compound & space group & method & remark & result \\
\hline
Ag5AsS5 & C2/m & DFT (r2SCAN) & - & second-order elastic constant C44 11.0 GPa; second-order elastic constant C55 19.4 GPa; second-order elastic constant C66 19.3 GPa; second-order elastic constant C15 -4.0 GPa; second-order elastic constant C25 2.2 GPa; second-order elastic constant C35 9.0 GPa \\
Zr2Pd2InBi & I-42d & DFT (r2SCAN) & - & second-order elastic constant C11 180 GPa; second-order elastic constant C12 88.2 GPa; second-order elastic constant C13 87.1 GPa; second-order elastic constant C33 175 GPa; second-order elastic constant C44 58.4 GPa; second-order elastic constant C66 57.9 GPa \\
Al3AuNiRhZr3 & P-6 & DFT (r2SCAN) & - & second-order elastic constant C11 241 GPa; second-order elastic constant C12 86.0 GPa; second-order elastic constant C13 123 GPa; second-order elastic constant C33 203 GPa; second-order elastic constant C44 96.2 GPa \\
barium calcium manganese selenide (BaCaMnSe3) & Cmcm & r²SCAN+rVV10 & elastically unstable & second-order elastic constant C11 84.3 GPa; second-order elastic constant C12 31.9 GPa; second-order elastic constant C13 19.0 GPa; second-order elastic constant C22 64.6 GPa; second-order elastic constant C23 17.5 GPa; second-order elastic constant C33 64.5 GPa \\